Computed values

| Compound | Space group | Theory | Result |
|---|---|---|---|
| AmOI | P4/nmm, tetragonal | r²SCAN+rVV10 | unscreened plasma energy of free electrons 0.50 eV; least unscreened plasma energy over polarisations 0.07 eV; lowest plasmon 15.24 eV; sunlight absorbed by an opaque piece 84 %; daylight through a 10 nm film 90 %; width of hyperbolic range 0.00 eV |
| Ti2W5 | R-3m, rhombohedral | DFT (r2SCAN) | unscreened plasma energy of free electrons 5.55 eV; least unscreened plasma energy over polarisations 5.31 eV; lowest plasmon 15.63 eV; plasmonic quality −ε1/ε2 at 633 nm 0.05; sunlight absorbed by an opaque piece 37 %; daylight through a 10 nm film 19 % |
| La6Ga2N | C2/m, monoclinic | DFT (r2SCAN) | unscreened plasma energy of free electrons 2.36 eV; least unscreened plasma energy over polarisations 2.18 eV; lowest plasmon 9.24 eV; plasmonic quality −ε1/ε2 at 633 nm 0.18; sunlight absorbed by an opaque piece 41 %; daylight through a 10 nm film 25 % |
| Y2PtIn8 | P4/mmm | DFT (r2SCAN) | unscreened plasma energy of free electrons 4.95 eV; least unscreened plasma energy over polarisations 3.59 eV; lowest plasmon 12.03 eV; plasmonic quality −ε1/ε2 at 633 nm 0.28; sunlight absorbed by an opaque piece 32 %; daylight through a 10 nm film 16 % |